InGa2AlAs4 in Amm2 (-2% uniaxial strain along [100]) was studied in r2SCAN-L, where its atomic volume equals 24.1 Å3/atom. Within HISS, NbRh3 in Pm-3m (-2% biaxial strain in the (111) plane) is found to have a minimum optical phonon frequency ω_min at the Γ point (imaginary modes negative) of 151.3 cm^-1. Within HSE06, silver zinc aluminum selenide (AgZnAlSe3) in Cm is found to have an atomic volume of 24.3 Å3/atom. Within SCAN, the Mo-Pd compound MoPd2 in Cmcm (remark: doubtful: it includes the strain energy of another functional's geometry) is found to have a ΔE_f of -0.10 eV atom⁻¹. Within HSE06, WPt5 in P4/mmm is found to have an atomic volume of 15.2 Å3/atom. Within r²SCAN, Fe2Ta2TeSe5 in Pm (remark: not the ground state; doubtful: it includes the strain energy of another functional's geometry) is found to have an E_mix (ref. FeTaTe3 and FeTaSe3, both P21/m) of -0.292 meV per atom. Within r2SCAN+D3(BJ), LaY3PSbBi2 in Pm is found to have an atomic volume of 29.6 Å3/atom. Within r²SCAN, iron scandium fluoride (FeScF6) in R-3 (at the lattice parameters of FeAuF6) is found to have a mean NN distance of 1.946 Å and a mean distance d_avg of the 6 nearest atoms from the Sc site of 2.021 Å. Within r²SCAN, CoNiTe2O2 in P4mm (-1.2% (001) biaxial strain) (remark: doubtful) is found to have a minimum optical phonon frequency ω_min at the Γ point (imaginary modes negative) of -323.3 cm^-1. Within HSE06, full-Heusler TaRu2Al (remark: doubtful) is found to have a theoretical E_g^dir of 0.874 eV. the Mg-Hf-In compound MgHf2In in C2/m was studied in vdW-DF3-opt1, where its density of states within about 0.4 eV of the Fermi energy equals 0.844 states/eV per atom. Within optB88-vdW, AuGeTaO5 in C2/c (at the lattice parameters of AgGeTaO5) is found to have a theoretical E_g^dir of 0.990 eV. zinc indium telluride (Zn5InTe) in P4/mmm was studied in optB86b-vdW, where its atomic volume equals 19.9 Å3/atom. Within LDA, potassium magnesium bismuth bromide (KMgBiBr6) in P312 is found to have a ΔE_f of -1.50 eV atom⁻¹. Within r²SCAN, Ba6ZrSe6S2 in I4/mmm is found to have a m_e* of 0.65 m_e. rubidium cadmium phosphide (RbCdP) in P-6m2 was studied in PBEsol, where its ΔE_f equals -0.32 eV atom⁻¹. Ba2Sr2InGa3Al4 in I4mm (+3% shear strain between [110] and [001]) was studied in r²SCAN, where its mean NN distance equals 2.936 Å, its shortest center-to-vertex distance in the In coordination polyhedron equals 2.859 Å and its distance from indium to the furthest atom in its first coordination sphere equals 2.890 Å. Within rVV10, HfSnS2Te2 in P-3m1 is found to have a cell parameter a of 3.871 Å, a unit-cell edge length c of 12.51 Å, a ρ of 6.303 g/cm^3 and a mean NN distance of 2.783 Å. Within r2SCAN+D3(BJ), YOH in R-3m is found to have a static dielectric constant ε_0 of 13.5. the Mo-Zn compound Mo2Zn in P-3m1 was studied in HSE06, where its density of states within about 0.2 eV of the Fermi energy equals 0.246 states/eV per atom, its mean carrier speed at the Fermi energy equals 6.664 10⁵ m/s, its VRH shear modulus G equals 82.76 GPa, its Hill-averaged Young's modulus equals 220.3 GPa, its C11 equals 373.0 GPa and its C12 equals 171.1 GPa. FeIr2Al3 in P4/mmm was studied in PBEsol, where its Θ_D (elastic) equals 489.7 K. Zr2VAl3 in R-3m (+1.2% uniaxial strain along [0001]) was studied in HSE06, where its minimum optical phonon frequency ω_min at the Γ point (imaginary modes negative) equals 138.2 cm^-1. WSSe in R3m (at a pressure of 6 GPa) was studied in rev-vdW-DF2, where its atomic volume equals 17.5 Å3/atom. A15 V3Ga was studied in LDA, where its atomic volume equals 12.8 Å3/atom. InGa5P3Sb3 in P3m1 (-2% (11-20) biaxial strain) was studied in r²SCAN, where its minimum optical phonon frequency ω_min at the Γ point (imaginary modes negative) equals 25.69 cm^-1. Within LDA, PtNO2F6 in Cmmm (at a pressure of 1.5 GPa) is found to have a theoretical energy gap of 0.00 eV. Mg2PbSiSb4 in I-4 was studied in PET-OMat-S (machine-learned potential), where its ΔE_f equals -0.02 eV atom⁻¹. the Cu-Al compound CuAl in Pm-3m (+2.4% (001) biaxial strain) was studied in HISS, where its theoretical energy gap equals 0.00 eV. Experiment gives unstrained CuAl (C2/m) a band gap of 0 eV (metallic, no gap). calcium aluminum tin oxide (CaAl2SnO6) in R3 was studied in PBEsol, where its VRH shear modulus G equals 95.89 GPa, its Hill-averaged Young's modulus equals 241.6 GPa, its C11 equals 350.3 GPa, its C12 equals 143.2 GPa and its C13 equals 77.42 GPa. the Sc-Hf-Ag compound ScHfAg4 in P4/mmm was studied in LDA+SOC, where its density of states within about 0.2 eV of the Fermi energy equals 0.473 states/eV per atom. SrAg2PbGe in Imm2 was studied in HSE06, where its bulk modulus B_0 equals 51 GPa. zinc titanium nitride (ZnTiN2) in I-42d was studied in PBEsol (remark: without LO-TO splitting), where its highest phonon wavenumber at q = 0 (without LO–TO splitting) equals 759 cm^-1.